Simulation summary

Calculations on KSbO$_3$ in Pnma (+2.4% biaxial strain in the (100) plane) with HSE06@PBE (remark: doubtful: a single step from semilocal orbitals may not be sound here) yield a theoretical minimum direct band gap of 0.488 eV.
Calculations on MnSeO$_4$ in Cmcm with r2SCAN+rVV10 yield a theoretical band gap E$_g$ of 0.63 eV.
Calculations on ordered BaHf$_{0.5}$Zr$_{0.5}$O$_3$ in P4/mmm with SevenNet-0 (machine-learned potential) yield a heat of formation of -3.35 eV per atom.
Calculations on ordered In$_{0.5}$Ga$_{0.5}$Se$_{0.75}$Te$_{0.25}$ in P3m1 with PBE+D3(BJ) yield a cell volume per atom of 28.2 Å^3/atom.
With DFT (LDA), we obtain for K$_4$SnS$_4$ in P$\bar{4}$3m a bulk elastic modulus of 27 GPa.
With DFT-PBE, we obtain for a sheet of BiSbTe$_3$ a valence band maximum below the vacuum level of 5.09 eV.
Calculations on ordered Sc$_{0.6}$Al$_{0.2}$Ga$_{0.2}$N in Imm2 (+1.5% biaxial strain in the (010) plane) with DFT-HSE06 yield a theoretical band gap E$_g$ of 1.96 eV.
Calculations on Al$_4$C$_2$Ge in R3m with LAK yield a N(E) within ~0.2 eV of E$_F$ of 0.232 states/eV per atom.